{"compound": "monoclinic BiVO4 (bismuth orthovanadate)", "space_group": "C2", "method": "r2SCAN", "elastic constant (C11) [GPa]": 49.7, "elastic constant (C12) [GPa]": 8.2, "elastic constant (C13) [GPa]": 22.0, "elastic constant (C22) [GPa]": 34.3, "elastic constant (C23) [GPa]": 3.9, "elastic constant (C33) [GPa]": 66.8}
{"compound": "monoclinic Be2MgSe3", "space_group": "Cc", "method": "r2SCAN", "elastic constant (C44) [GPa]": 35.1, "elastic constant (C55) [GPa]": 29.6, "elastic constant (C66) [GPa]": 38.8, "elastic constant (C15) [GPa]": 12.2, "elastic constant (C25) [GPa]": -9.4, "elastic constant (C35) [GPa]": -0.5}
{"compound": "Pb5ZrTi4O15", "space_group": "Cmm2", "method": "r2SCAN", "elastic constant (C11) [GPa]": 260, "elastic constant (C12) [GPa]": 66.0, "elastic constant (C13) [GPa]": 73.7, "elastic constant (C22) [GPa]": 262, "elastic constant (C23) [GPa]": 73.7, "elastic constant (C33) [GPa]": 57.9}
{"compound": "monoclinic Na2S4O6·2H2O", "space_group": "C2", "method": "r2SCAN", "elastic constant (C46) [GPa]": 0.7}